First-principles data

[r2SCAN] WRu4NiAl2 (R-3m), +2.4% biaxial strain in the (10-10) plane, other dimensions held: mean distance to the nearest neighbour = 2.591 Å, shortest distance from Ru to its first shell of neighbours = 2.575 Å, longest distance from Ru to its first shell of neighbours = 3.044 Å
[rev-vdW-DF2] monoclinic Ge₂SnSe₂Te₂ (C2/m, no. 12), fixed Ge₂PtSe₂Te₂ cell: mean distance to the nearest neighbour = 2.629 Å, mean distance from the Sn site to its 6 nearest neighbours = 2.918 Å
[r2SCAN] monoclinic VPd₆Au₂ (C2/m, no. 12), +1.5% shear deformation between [001] and [010]: mean distance to the nearest neighbour = 2.736 Å, shortest distance from V to its first shell of neighbours = 2.717 Å, longest distance from V to its first shell of neighbours = 2.812 Å
[PBEsol] monoclinic Ta₂NbSbO₁₀ (Pm, no. 6), ε_biax = +4.5% in the (010) plane, all other strains zero: mean distance to the nearest neighbour = 1.881 Å, shortest distance from Nb to its first shell of neighbours = 1.807 Å, longest distance from Nb to its first shell of neighbours = 2.153 Å
[PBEsol] tetragonal Mn₆ZnSnN₂ (P4/mmm, no. 123), fixed Mn₆ZnGeN₂ cell: mean distance to the nearest neighbour = 2.008 Å, mean distance from the Sn site to its 12 nearest neighbours = 2.655 Å
[r2SCAN] ZrNi8 (I4/mmm), on the lattice of ZrIr8: mean distance to the nearest neighbour = 2.664 Å, mean distance from the Ni site to its 12 nearest neighbours = 2.756 Å
[PBEsol] tetragonal Pd₅Ag₂Se (I4mm, no. 107) (remark: doubtful): mean distance to the nearest neighbour = 2.502 Å, lattice constant c = 5.555 Å
[HSE06] rhombohedral Hg₂Cd₃Te₅ (R3m, no. 160), fixed Hg₂Zn₃Te₅ cell: mean distance to the nearest neighbour = 2.733 Å, mean distance from the Cd site to its 4 nearest neighbours = 2.732 Å